crystal & system & functional & remark & result \\
\hline
the reaction MoCp(CO)2(NO)* → Mo(cyclo[CCHCHCHCH])(CO)2(NO)* + H* on Mo(321) precovered with 10.8 O per nm² & 1.67 nm² cell & RPBE//rev-vdW-DF2 & the barrier may be too high, as the path starts above the reactants' lowest state & activation energy from the adsorbed reactant 1.77 eV; transition-state level on the energy profile, with the gas-phase reactant as zero 1.78 eV; change in transition-state energy from the clean surface, with both energies relative to the gas 3.67 eV \\
the reaction AlFI* → AlI* + F* on Al-terminated D023-ZrAl3(110) & - & rev-vdW-DF2 & this method missed its lab check & activation energy from the adsorbed reactant 0.50 eV \\
reaction Ir(C2H4)2(acac)* → Ir(C2H4)(acac)* + C2H4* on Ir(111) precovered with 23.0 B per nm² & 1.61 nm² cell, acac: acetylacetonate & RPBE//rev-vdW-DF2 & the layer has a lower arrangement that the search missed; the search may have missed a lower arrangement of the layer; DFT didn't follow the whole path & activation energy from the adsorbed reactant 1.26 eV; transition-state level on the energy profile, with the gas-phase reactant as zero 0.77 eV \\
bond scission of adsorbed CHCHCHCCHCH that gives CHCHCCHCHC* and H* on rhodium (100) & - & rev-vdW-DF2 & this method missed its lab check & activation energy from the adsorbed reactant 0.59 eV \\
reaction Co(tmeda)Cl2* → Co(tmeda)Cl* + Cl* on Si-terminated CoSi2(111) precovered with 5.4 CH3 per nm² & 1.49 nm² cell, tmeda: tetramethylethylenediamine & RPBE//rev-vdW-DF2 & the surface itself rearranges; the barrier may be too low, as DFT didn't follow the whole path; the top lies below the separated reactants or products & activation energy from the adsorbed reactant -0.10 eV \\
dissociation of Ru(acac)3* into Ru(acac)2* and acac* on Ru(10$\bar{1}$5) with 8.9 preadsorbed H atoms per nm² & 1.69 nm² cell, acac: acetylacetonate & RPBE//rev-vdW-DF2 & the reactant is unbound in this method, so this means little & activation energy from the adsorbed reactant 0.32 eV \\
the reaction Hf(N(CH3)2)4(NH2)* → Hf(N(CH3)2)4(NH)* + H* on Hf/N-terminated HfN(100) & - & r²SCAN+rVV10//rev-vdW-DF2 & the same calculation in rev-vdW-DF2 missed its lab check & activation energy from the adsorbed reactant 1.19 eV \\
Al(CH$_{3}$CH(CH$_{2}$)CH$_{3}$)3* → Al(CH$_{3}$CH(CH$_{2}$)CH$_{3}$)2* + CH$_{3}$CH(CH$_{2}$)CH$_{3}$* on Al/Ni-terminated NiAl(110) with 1.8 CH$_{2}$CHCH$_{2}$ nm⁻² preadsorbed & 1.64 nm² cell & optB88-vdW//rev-vdW-DF2 & the same calculation in rev-vdW-DF2 missed its lab check on clean surfaces' barriers; the barrier may be too high, as the path starts above the reactants' lowest state; the saddle has no imaginary mode on a rigid slab; the layer rearranges into a higher form than its reference, and a lower one may exist & activation energy from the adsorbed reactant 0.62 eV \\
SiBrCl* → SiCl* + Br* on the Mo/Si-terminated (110) surface of tetragonal MoSi$_{2}$ & - & r²SCAN+rVV10//rev-vdW-DF2 & the same calculation in rev-vdW-DF2 missed its lab check & activation energy from the adsorbed reactant 0.09 eV \\
CHCCHCCF$_{2}$(ads) → CCCHCCF$_{2}$(ads) + H(ads) on Al/Cu-terminated θ-CuAl$_{2}$(101) & - & RPBE//rev-vdW-DF2 & the surface itself rearranges & activation energy from the adsorbed reactant 1.32 eV; transition-state level on the energy profile, with the gas-phase reactant as zero -0.47 eV \\
dissociation of adsorbed TaF into adsorbed Ta and F on the Si-terminated TaSi$_{2}$(10$\bar{1}$2) surface precovered with 3.9 Cl per nm² & 1.53 nm² cell & rev-vdW-DF2 & this method missed its lab check on clean surfaces' barriers & activation energy from the adsorbed reactant 1.32 eV; change in transition-state energy from the clean surface, with both energies relative to the gas 0.18 eV \\
hydrogen loss from adsorbed CH$_{3}$CCH (CH$_{3}$CCH* → CH$_{2}$CCH* + H*) on the Si/Ti-terminated C54-TiSi$_{2}$(131) slab with bulk axes a < b < c & - & rev-vdW-DF2 & this method missed its lab check & activation energy from the adsorbed reactant 0.72 eV; transition-state level on the energy profile, with the gas-phase reactant as zero -2.07 eV \\
the reaction CH2C(CH2)NC(CH2)N* → CH2C(CH2)N* + CH2CN* on Ni/Si-terminated NiSi(010) (axes b < a < c) & - & r²SCAN+rVV10//rev-vdW-DF2 & the same calculation in rev-vdW-DF2 missed its lab check; the surface itself rearranges; the barrier may be too low, as DFT didn't follow the whole path & activation energy from the adsorbed reactant 0.55 eV \\
decomposition of adsorbed Mo(NH$_{2}$)(PF$_{3}$)$_{3}$ to adsorbed Mo(PF$_{3}$)$_{3}$ and NH$_{2}$ over the Mo/N-terminated (001) surface of β-Mo$_{2}$N & - & rev-vdW-DF2 & this method missed its lab check & activation energy from the adsorbed reactant 1.04 eV \\
SiHOC(CH$_{3}$)(CHC(CH$_{3}$)(O))* → acac* + SiH* on Pt(111) & acac: acetylacetonate & optB88-vdW//rev-vdW-DF2 & the same calculation in rev-vdW-DF2 missed its lab check & activation energy from the adsorbed reactant 0.95 eV \\
loss of the acetylacetonate ligand from Al(acac)(CH$_{3}$)$_{2}$* giving Al(CH$_{3}$)$_{2}$* + acac* on Ni(111) & acac: acetylacetonate & optB88-vdW//rev-vdW-DF2 & the same calculation in rev-vdW-DF2 missed its lab check; a pose with a barely broken bond is lower; DFT didn't follow the whole path & activation energy from the adsorbed reactant 0.88 eV \\
reaction RuCp2* → Ru(Cp)* + (Cp)* on Al-terminated RuAl(100) precovered with 22.3 Ru per nm² & 1.61 nm² cell & rev-vdW-DF2 & this method missed its lab check on clean surfaces' barriers; an adsorbate's ring lies on the surface, and has nearly left its metal; it may split as it lands; the program warned about an electronic state; the search may have missed a lower arrangement of the layer & activation energy from the adsorbed reactant 0.09 eV \\
the reaction SiH3CH3* → CH3* + SiH3* on Si-terminated NiSi2(111) precovered with 5.2 CH2CHCH2 per nm² & 1.15 nm² cell & RPBE//rev-vdW-DF2 & the surface itself rearranges; the layer has a lower arrangement that the search missed; the barrier may be too high, as the path starts above the reactants' lowest state; the layer rearranges into a higher form than its reference, and a lower one may exist; the search may have missed a lower arrangement of the layer; the reactant is unbound in this method, so this means little & activation energy from the adsorbed reactant 4.12 eV \\
elementary step CHC* → CH* + C* on Ti$_{5}$Si$_{3}$(0001) with mixed Si/Ti termination & - & r²SCAN+rVV10//rev-vdW-DF2 & the same calculation in rev-vdW-DF2 missed its lab check; run without spin, with rev-vdW-DF2's change with spin added; the program warned about an electronic state & activation energy from the adsorbed reactant 2.07 eV \\
CHNH* → CH* + NH* on the Al/Cu-terminated η2-CuAl(001) surface, indexed with b < c < a & - & optB88-vdW//rev-vdW-DF2 & the same calculation in rev-vdW-DF2 missed its lab check & activation energy from the adsorbed reactant 1.51 eV \\
Al(CH$_{3}$)$_{2}$Cl* → Al(CH$_{3}$)Cl* + CH$_{3}$* on I-precovered, Al-terminated Al$_{3}$Ti(110) (6.4 I/nm²) & 1.4 nm² cell & RPBE//rev-vdW-DF2 & the surface itself rearranges; the layer rearranges into a lower form than its reference; an adsorbed state may be short-lived; the layer has a lower arrangement that the search missed; the barrier may be too high, as the path starts above the reactants' lowest state; counts from the reactant's rearranged layer; the top may be too high, as its layer is in a higher form than the reactant's; DFT didn't follow the whole path; the reactant is unbound in this method, so this means little & activation energy from the adsorbed reactant 2.64 eV \\
the reaction SiCl4* → SiCl3* + Cl* on Co/Si-terminated CoSi(100) precovered with 3.2 Me-amd per nm² & 1.56 nm² cell, Me-amd: N,N'-dimethylacetamidinate & rev-vdW-DF2 & this method missed its lab check on clean surfaces' barriers; the layer has a lower arrangement that the search missed; the barrier may be too low, as DFT didn't follow the whole path; a lower path may have been missed & activation energy from the adsorbed reactant 0.40 eV \\
the reaction Pt(CH3)3(Cp)* → Pt(CH3)3* + (Cp)* on Si-terminated PtSi(011) (axes b < a < c) precovered with 2.5 H per nm² & 1.58 nm² cell & r²SCAN+rVV10//rev-vdW-DF2 & the same calculation in rev-vdW-DF2 missed its lab check on clean surfaces' barriers; the path may rise further; only an estimate, as no saddle converged & activation energy from the adsorbed reactant 0.35 eV \\
reaction Al(C$_{2}$H$_{5}$)$_{3}$* → Al(C$_{2}$H$_{5}$)$_{2}$* + C$_{2}$H$_{5}$* on Al/Ir-terminated IrAl(110) precovered with 6.8 Cl per nm² & 1.02 nm² cell & optB88-vdW//rev-vdW-DF2 & the same calculation in rev-vdW-DF2 missed its lab check on clean surfaces' barriers; an adsorbed state may be short-lived; it may split as it lands; the saddle is mainly another motion than the bond's breaking & activation energy from the adsorbed reactant 0.31 eV \\